First-principles data

According to DFT (PBE), Mg4MnO5 (R-3m) (+1.6% uniaxial strain along [0001], other dimensions held) has a total magnetic moment per atom of 0.5 Bohr magnetons per atom.
At the PET-OMat-S (machine-learned potential) level, MnZnS2 (Cm, #8) (+2% biaxial (010) strain at constant perpendicular cell length) shows a strain energy E_s of 7.494 meV atom⁻¹ and a direction-averaged in-plane stress σ_ip (positive for tension) of 2.719 GPa.
According to DFT (PBEsol), MgNiZn (Imma) has a unit cell dimension a of 4.912 Å, a cell parameter along the b axis of 5.066 Å, a lattice constant c of 6.770 Å, a density ρ of 5.849 g cm⁻³, a mean nearest-neighbour (NN) spacing of 2.558 Å and a d_min(Ni–first shell) of 2.445 Å.
According to EAM (force field), TiMoCu (F-43m, #216) (remark: without LO-TO splitting) has a maximum zone-center phonon frequency (no LO-TO splitting) of 223 1/cm.
At the HSE06@PBE level, Mg4CdO5 (Immm, #71) (8 GPa) shows a theoretical bandgap energy of 4.1 eV.
At the DFT (r2SCAN) level, BaPbTi2O6 (P4/mmm, #123) (same cell size and shape as SrPbTi2O6) (remark: doubtful) shows a hole effective mass (harmonic mean over directions) of 0.833 m0.
According to DFT (r2SCAN), RuCoSi4 (P4/mmm, #123) has a formation energy per atom of -0.3 eV atom⁻¹.
At the PET-OMat-S (machine-learned potential) level, GeSiO4 (P-42_1m, #113) (+1.2% isotropic strain within the (001) plane) shows a mean atomic volume of 9 Å^3/atom.
At the r2SCAN+D3(BJ)-ATM level, Ca2H3PO6 (P-62m, #189) (remark: without LO-TO splitting) shows a maximum zone-center phonon frequency (no LO-TO splitting) of 3875 1/cm.
At the DFT (r2SCAN) level, In2O (indium(I) oxide) (Pn-3m, #224) shows an electronic density of states near the Fermi level (within about 0.2 eV) of 0.440 states/eV per atom, a C11 of 87.08 GPa, a C12 of 50.11 GPa and a C44 of -6.93 GPa.
According to MACE-MPA-0+D3(BJ) (machine-learned potential), Hg3S2Se (P3m1, #156) has a lowest ω_opt(Γ) (< 0 if imaginary) of 17.05 1/cm.
At the BLYP level, RhAl4 (R-3m, #166) shows a theoretical bandgap energy of 0.0 eV.
According to AM05, B2 TiAl (Pm-3m) has a mean atomic volume of 16 Å^3/atom.
At the DFT (PBEsol) level, Al2CS (P3m1, #156) shows a lowest ω_opt(Γ) (< 0 if imaginary) of 144.7 1/cm, an average electronic part of the relative permittivity of 7.235, an orientationally averaged refractive index in the long-wavelength limit of 2.690 and a refractive index difference n_e − n_o of 0.188.
According to DFT (r2SCAN), Cs2TiBrI5 (I4mm, #107) has a formation energy per atom of -1.6 eV atom⁻¹.
According to DFT (PBEsol), Co3NiGe2 (Pm) (+3% shear strain between [100] and [010]) has a mean nearest-neighbour (NN) spacing of 2.343 Å, a d_min(Co–first shell) of 2.316 Å and a longest Co–neighbour distance in the first coordination sphere of 2.797 Å.